Simulation summary

At the rVV10 level, a sheet of ZnS2C2O6F6 in R-3 (1 layer) shows an ionization potential of 7.79 eV. According to HISS, AsKLi$_2$(11-20) in R-3m (11.0 Å slab) has an ionization potential of 4.03 eV. At the rev-vdW-DF2 level, BrClPb(1 1 0) in Pnma (7.8 Å slab) shows an ionization potential of 6.91 eV. According to PBEsol, Mg$_2$N$_2$Zn(1 0 0) in C2/m (13.9 Å slab) has an ionization potential of 4.26 eV. According to SCAN+rVV10, the (010) surface of Y4SnTe4 in C2/m (4.3 Å film) has an ionization potential of 4.62 eV. According to PBEsol, STe$_3$Zn$_4$(1 0 0) in I-42m (8.8 Å slab) has an ionization potential of 4.75 eV. At the PBEsol level, Ge$_3$SeSn$_2$Te$_4$(11-20) in R3m (4.3 Å slab) shows an ionization potential of 4.52 eV. At the HISS level, a neutral vacant sulfur site (4-fold site) in a sheet of Sn$_2$S$_3$ (tin sesquisulfide) (supercell size: 30 atoms) shows an ionization potential of 5.73 eV.